| crystal | space group | case | functional | remark | result |
|---|---|---|---|---|---|
| LiRuN | #186 | +2.4% equibiaxial strain in (0001), other strain components zero | TPSS | - | E_strain 19.76 meV per atom; direction-averaged in-plane stress σ_ip (positive for tension) 9.956 GPa |
| cubic perovskite CsCaCl₃ | - | +3% equibiaxial strain in (110), other strain components zero | DFT (LDA) | - | E_strain 11.87 meV per atom; direction-averaged in-plane stress σ_ip (positive for tension) 2.033 GPa |
| HfWO₅ | #6 | +2% biaxial strain parallel to (001) | DFT (PBEsol) | - | E_strain 9.977 meV per atom; direction-averaged in-plane stress σ_ip (positive for tension) 6.085 GPa |
| Sn₂PtSe₆ | #164 | -2.4% uniaxial deformation along [112̄0] | DFT (LDA) | - | E_strain 4.038 meV per atom; σ (uniaxial, tension positive) -2.407 GPa |
| Mg₂TiGeO₆ | #146 | +0.5% biaxial strain parallel to (0001) | rigid-ion Morse (force field) | - | E_strain 0.676 meV per atom; direction-averaged in-plane stress σ_ip (positive for tension) 2.125 GPa |
| zinc-blende AlSb | - | uniaxially strained by +3% along [001], zero transverse strain | DFT (PBEsol) | - | E_strain 6.545 meV per atom; σ (uniaxial, tension positive) 2.338 GPa |
| h-BN | - | +1.2% biaxial strain parallel to (0001) | r2SCAN+rVV10 | - | E_strain 8.253 meV per atom; direction-averaged in-plane stress σ_ip (positive for tension) 12.78 GPa |
| In₅S₅Cl | #11 | +1.5% biaxial strain parallel to (001) | PET-MAD-S 1.6 (machine-learned potential) | - | E_strain 2.094 meV per atom; direction-averaged in-plane stress σ_ip (positive for tension) 0.900 GPa |
| Cu₄InGa₃O₈ | #164 | +2% equibiaxial strain in (101̄0), other strain components zero | DFT (PBEsol) | - | E_strain 11.41 meV per atom; direction-averaged in-plane stress σ_ip (positive for tension) 7.888 GPa |
| 4H-SiC | P63mc | -0.75% biaxial strain in the (0001) plane | DFT (r2SCAN) | - | E_strain 2.363 meV per atom; direction-averaged in-plane stress σ_ip (positive for tension) -4.813 GPa |
| WGeSi | #107 | -2% biaxial strain parallel to (001) | PET-OMat-S (machine-learned potential) | - | E_strain 15.90 meV per atom; direction-averaged in-plane stress σ_ip (positive for tension) -9.065 GPa |
| Al₃InP₄ | #215 | +1% equibiaxial strain in (001), other strain components zero | GFN1-xTB (tight binding) | - | E_strain 2.119 meV per atom; direction-averaged in-plane stress σ_ip (positive for tension) 1.463 GPa |
| GeSi3C3Sn | Cm | +0.75% biaxial strain in the (001) plane | PET-OMAD-S (machine-learned potential) | - | E_strain 1.287 meV per atom; direction-averaged in-plane stress σ_ip (positive for tension) 2.006 GPa |
| LaRuSi | #129 | -3% biaxial strain parallel to (001) | SevenNet-0 (machine-learned potential) | - | E_strain 16.37 meV per atom; direction-averaged in-plane stress σ_ip (positive for tension) -4.055 GPa |
| MoWS₄ | - | two-dimensional (2D) nanosheet, biaxial in-plane strain ε = +6% | Stillinger-Weber (force field) | - | E_strain 77.37 meV per atom; mean in-plane 2D stress (positive = tensile) 6.307 N/m |
| PtNi3Ge2Si2 | P4mm | -3% biaxial strain in the (001) plane, other dimensions held | SevenNet-l3i5 (machine-learned potential) | - | E_strain 21.56 meV per atom; direction-averaged in-plane stress σ_ip (positive for tension) -9.162 GPa |
| tetragonal WSi₂ | - | -1% uniaxial deformation along [001] | PET-OMat-S (machine-learned potential) | - | E_strain 1.990 meV per atom; σ (uniaxial, tension positive) -4.614 GPa |
| MgZnO₂ | #166 | -0.5% biaxial strain parallel to (0001) | PBE+D3(BJ) | - | E_strain 0.732 meV per atom; direction-averaged in-plane stress σ_ip (positive for tension) -1.813 GPa |
| tetragonal PbTiO3 | P4mm | +2% biaxial strain in the (001) plane | PET-OMat-S (machine-learned potential) | doubtful: it relaxed to a cell whose proportions differ from the given one's by over 8% | E_strain 5.206 meV per atom; direction-averaged in-plane stress σ_ip (positive for tension) 2.721 GPa |
| Pb₂GeSiO₈ | #35 | +1.5% biaxial strain parallel to (010) | PET-MAD-S 1.6 (machine-learned potential) | - | E_strain 7.462 meV per atom; direction-averaged in-plane stress σ_ip (positive for tension) 7.027 GPa |
| BaLaMn₂Sb₄ | #107 | +1.2% biaxial strain parallel to (110) | SevenNet-0 (machine-learned potential) | - | E_strain 1.639 meV per atom; direction-averaged in-plane stress σ_ip (positive for tension) 0.750 GPa |
| LaY₃O₆ | #146 | -0.5% biaxial strain parallel to (0001) | DFT (PBEsol) | - | E_strain 0.753 meV per atom; direction-averaged in-plane stress σ_ip (positive for tension) -1.462 GPa |
| tetragonal SrZrO₃ | - | -2.4% biaxial strain parallel to (001) | DFT (PBEsol) | - | E_strain 15.51 meV per atom; direction-averaged in-plane stress σ_ip (positive for tension) -7.516 GPa |
| TiMoSi2 | Pmn21 | +3% shear strain between [001] and [100] | PET-MAD-S 1.6 (machine-learned potential) | doubtful: it relaxed to a cell whose proportions differ from the given one's by over 8% | E_strain 4.337 meV per atom; τ 3.237 GPa |
| HfZrS₄ | #164 | +1.6% equibiaxial strain in (0001), other strain components zero | MACE-MPA-0+D3(BJ) (machine-learned potential) | - | E_strain 6.401 meV per atom; direction-averaged in-plane stress σ_ip (positive for tension) 2.793 GPa |
| TaNbCr₄ | #216 | -1% biaxial strain parallel to (001) | SevenNet-l3i5 (machine-learned potential) | - | E_strain 1.966 meV per atom; direction-averaged in-plane stress σ_ip (positive for tension) -2.274 GPa |
| In₂GeSiO₇ | #8 | -1% uniaxial deformation along [010] | SevenNet-l3i5 (machine-learned potential) | - | E_strain 0.442 meV per atom; σ (uniaxial, tension positive) -1.091 GPa |
| BaHfN₂ | #160 | -2.4% biaxial strain parallel to (0001) | DFT (PBEsol) | - | E_strain 14.68 meV per atom; direction-averaged in-plane stress σ_ip (positive for tension) -5.171 GPa |
| tetragonal BaFe₂As₂ | - | +1% biaxial strain parallel to (001) | PET-OMAD-S (machine-learned potential) | - | E_strain 2.232 meV per atom; direction-averaged in-plane stress σ_ip (positive for tension) 1.554 GPa |
| FeIrMn₂ | #225 | +0.5% uniaxial deformation along [001] | SevenNet-l3i5 (machine-learned potential) | - | E_strain 0.164 meV per atom; σ (uniaxial, tension positive) 0.849 GPa |
| orthorhombic NiGe | - | +1.6% biaxial strain parallel to (001) | PET-OMAD-S (machine-learned potential) | - | E_strain 4.315 meV per atom; direction-averaged in-plane stress σ_ip (positive for tension) 3.185 GPa |
| Ag2Cu3Al5 | C2/m | +6.75% shear strain between [001] and [010] | PET-OMAD-S (machine-learned potential) | - | E_strain 11.08 meV per atom; τ 3.435 GPa |